Calculated properties

We ran DFT-LDA on AlBN2 in P-4m2 (+2.4% shear strain between [100] and [001]) (remark: without LO-TO splitting) and found that its highest phonon wavenumber at q = 0 (without LO–TO splitting) is 963 cm⁻¹.

When ordered SnHf$_{0.5}$Zr$_{0.5}$O$_3$ in R3m, rhombohedral is calculated with SevenNet-0 (machine-learned potential) (remark: without LO-TO splitting), the highest phonon wavenumber at q = 0 (without LO–TO splitting) is 727 cm⁻¹.

When TiW$_2$NbSi$_4$ in Pmm2, orthorhombic is calculated with SevenNet-l3i5 (machine-learned potential) (remark: without LO-TO splitting), the highest phonon wavenumber at q = 0 (without LO–TO splitting) is 377 cm⁻¹.

We ran SevenNet-0 (machine-learned potential) on ordered Cd$_{0.5}$Zn$_{0.5}$SnO$_3$ in R3, rhombohedral (remark: without LO-TO splitting) and found that its highest phonon wavenumber at q = 0 (without LO–TO splitting) is 572 cm⁻¹.

When Cs$_2$TiCl$_3$Br$_3$ in R3m, rhombohedral (at 3 gigapascals) is calculated with GGA-PBEsol (remark: without LO-TO splitting), the highest phonon wavenumber at q = 0 (without LO–TO splitting) is 327 cm⁻¹.

When Bi$_2$ScAlO$_6$ in P$\bar{6}$m2, hexagonal is calculated with GGA-PBEsol (remark: without LO-TO splitting), the highest phonon wavenumber at q = 0 (without LO–TO splitting) is 789 cm⁻¹.

We ran PET-OMat-S (machine-learned potential) on PbZnSeTe in R3m, rhombohedral (remark: without LO-TO splitting) and found that its highest phonon wavenumber at q = 0 (without LO–TO splitting) is 163 cm⁻¹.

We ran GGA-PBEsol on SrPbO$_2$ in P4/mmm, tetragonal (remark: without LO-TO splitting) and found that its highest phonon wavenumber at q = 0 (without LO–TO splitting) is 244 cm⁻¹.

We ran rVV10 on W$_2$MoS$_6$ in P3m1, trigonal (biaxially strained by -1.5% in the (0001) plane) (remark: without LO-TO splitting) and found that its highest phonon wavenumber at q = 0 (without LO–TO splitting) is 451 cm⁻¹.

When GeSiO4 in Cmmm (+1% biaxial strain in the (100) plane) is calculated with GGA-PBE (remark: without LO-TO splitting), the highest phonon wavenumber at q = 0 (without LO–TO splitting) is 827 cm⁻¹.

We ran GGA-PBEsol on C15 HfNi$_2$ in Fd$\bar{3}$m, cubic (remark: without LO-TO splitting) and found that its highest phonon wavenumber at q = 0 (without LO–TO splitting) is 371 cm⁻¹.

We ran DFT-LDA on SiS2-type beryllium dichloride (remark: without LO-TO splitting) and found that its highest phonon wavenumber at q = 0 (without LO–TO splitting) is 706 cm⁻¹.